Simulation summary

Task: estimate the HSE result for Al on Y's site next to Zr on Y's site in cubic Y2O3 (Ia-3) (in its lowest form at each charge) (remark: the supercell may bias an open shell's anisotropy; unreliable, as a carrier is only weakly bound; its two charges lie on unlike sites or axes; not checked against measurements).
Answer: thermodynamic transition level ε(+1/0) relative to the valence band maximum at a hydrostatic volumetric strain of -1.5% 5.071 eV, thermodynamic transition level ε(+1/0) relative to the valence band maximum at a hydrostatic volumetric strain of +1.5% 5.015 eV, E_v-referenced +1/0 charge-state transition energy at -2% biaxial strain in the (001) plane, most favourable orientation 4.939 eV, E_v-referenced +1/0 charge-state transition energy at +2% biaxial strain in the (001) plane, most favourable orientation 4.815 eV, ε(+1/0) − E_VBM for the lowest-energy orientation under [110] uniaxial stress at -1% strain 5.034 eV and ε(+1/0) − E_VBM for the lowest-energy orientation under [110] uniaxial stress at +1% strain 5.028 eV

Q: What does HSE give for the Si-Si pair (Si_B–Si_B) in c-boron nitride (most stable configuration of each charge state) (remark: not checked against measurements)?
A: The thermodynamic transition level ε(+1/0) relative to the valence band maximum at a hydrostatic volumetric strain of -1.5% is 4.407 eV, the thermodynamic transition level ε(+1/0) relative to the valence band maximum at a hydrostatic volumetric strain of +1.5% is 4.358 eV, the E_v-referenced +1/0 charge-state transition energy at -2% biaxial strain in the (001) plane, most favourable orientation is 4.298 eV, the E_v-referenced +1/0 charge-state transition energy at +2% biaxial strain in the (001) plane, most favourable orientation is 4.134 eV, the ε(+1/0) − E_VBM for the lowest-energy orientation under [110] uniaxial stress at -1% strain is 4.325 eV and the ε(+1/0) − E_VBM for the lowest-energy orientation under [110] uniaxial stress at +1% strain is 4.319 eV.

Task: estimate the HSE result for the P-Ti pair (P_C–Ti_Si) in 4H-silicon carbide (most stable configuration of each charge state) (remark: not checked against measurements).
Answer: thermodynamic transition level ε(+1/0) relative to the valence band maximum at a hydrostatic volumetric strain of -1.5% 2.408 eV, thermodynamic transition level ε(+1/0) relative to the valence band maximum at a hydrostatic volumetric strain of +1.5% 2.336 eV, Fermi level above E_V at which the stable charge state changes between +1 and 0, with -2% biaxial strain in the (001) plane 2.325 eV, Fermi level above E_V at which the stable charge state changes between +1 and 0, with +2% biaxial strain in the (001) plane 2.226 eV, ε(+1/0) − E_VBM for the lowest-energy orientation under [100] uniaxial stress at -1% strain 2.301 eV and ε(+1/0) − E_VBM for the lowest-energy orientation under [100] uniaxial stress at +1% strain 2.315 eV

Q: What does HSE give for Si on N's site next to Si on N's site in β-Si3N4 (P63/m) (in its lowest form at each charge) (remark: the pair may not be bound; not checked against measurements)?
A: The thermodynamic transition level ε(+2/0) relative to the valence band maximum at a hydrostatic volumetric strain of -1.5% is 1.195 eV, the thermodynamic transition level ε(+2/0) relative to the valence band maximum at a hydrostatic volumetric strain of +1.5% is 1.202 eV, the Fermi level above E_V at which the stable charge state changes between +2 and 0, with -2% biaxial strain in the (001) plane is 1.043 eV, the Fermi level above E_V at which the stable charge state changes between +2 and 0, with +2% biaxial strain in the (001) plane is 1.366 eV, the ε(+2/0) − E_VBM for the lowest-energy orientation under [100] uniaxial stress at -1% strain is 1.175 eV and the ε(+2/0) − E_VBM for the lowest-energy orientation under [100] uniaxial stress at +1% strain is 1.222 eV.

Task: estimate the HSE result for Ca on Hf's site next to W on Hf's site in monoclinic HfO2 (P21/c) (in its lowest form at each charge) (remark: the supercell may bias an open shell's anisotropy; not checked against measurements).
Answer: thermodynamic transition level ε(0/-1) relative to the valence band maximum at a hydrostatic volumetric strain of -1.5% 3.365 eV, thermodynamic transition level ε(0/-1) relative to the valence band maximum at a hydrostatic volumetric strain of +1.5% 3.312 eV, Fermi level above E_V at which the stable charge state changes between 0 and -1, with -2% biaxial strain in the (001) plane 3.430 eV, Fermi level above E_V at which the stable charge state changes between 0 and -1, with +2% biaxial strain in the (001) plane 3.307 eV, (0/-1) charge transition level above the VBM at -1% strain under uniaxial stress along [100] 3.362 eV and (0/-1) charge transition level above the VBM at +1% strain under uniaxial stress along [100] 3.300 eV

Q: What does HSE give for vanadium (V, which isn't a vacancy) on Zr's site in monoclinic ZrO2 (P21/c) (in its lowest form at each charge) (remark: the supercell may bias an open shell's anisotropy; not checked against measurements)?
A: The thermodynamic transition level ε(+1/0) relative to the valence band maximum at a hydrostatic volumetric strain of -1.5% is 1.750 eV, the thermodynamic transition level ε(+1/0) relative to the valence band maximum at a hydrostatic volumetric strain of +1.5% is 1.825 eV, the Fermi level above E_V at which the stable charge state changes between +1 and 0, with -2% biaxial strain in the (001) plane is 1.990 eV, the Fermi level above E_V at which the stable charge state changes between +1 and 0, with +2% biaxial strain in the (001) plane is 1.716 eV, the (+1/0) charge transition level above the VBM at -1% strain under uniaxial stress along [100] is 1.825 eV and the (+1/0) charge transition level above the VBM at +1% strain under uniaxial stress along [100] is 1.751 eV.

Q: What does HSE give for the N-S pair (N_O–S_O) in B4 zinc oxide (most stable configuration of each charge state) (remark: its two charges lie on unlike sites or axes; not checked against measurements)?
A: The thermodynamic transition level ε(+1/0) relative to the valence band maximum at a hydrostatic volumetric strain of -1.5% is 0.941 eV, the thermodynamic transition level ε(+1/0) relative to the valence band maximum at a hydrostatic volumetric strain of +1.5% is 1.009 eV, the Fermi level above E_V at which the stable charge state changes between +1 and 0, with -2% biaxial strain in the (001) plane is 1.143 eV, the Fermi level above E_V at which the stable charge state changes between +1 and 0, with +2% biaxial strain in the (001) plane is 0.878 eV, the ε(+1/0) − E_VBM for the lowest-energy orientation under [100] uniaxial stress at -1% strain is 1.059 eV and the ε(+1/0) − E_VBM for the lowest-energy orientation under [100] uniaxial stress at +1% strain is 0.995 eV.

Task: estimate the HSE result for the As-Cd pair (As_N–Cd_Ga) in wurtzite gallium nitride (most stable configuration of each charge state) (remark: its two charges lie on unlike sites or axes; not checked against measurements).
Answer: thermodynamic transition level ε(+1/0) relative to the valence band maximum at a hydrostatic volumetric strain of -1.5% 0.458 eV, thermodynamic transition level ε(+1/0) relative to the valence band maximum at a hydrostatic volumetric strain of +1.5% 0.445 eV, Fermi level above E_V at which the stable charge state changes between +1 and 0, with +2% biaxial strain in the (001) plane 0.793 eV, ε(+1/0) − E_VBM for the lowest-energy orientation under [100] uniaxial stress at -1% strain 0.288 eV and ε(+1/0) − E_VBM for the lowest-energy orientation under [100] uniaxial stress at +1% strain 0.446 eV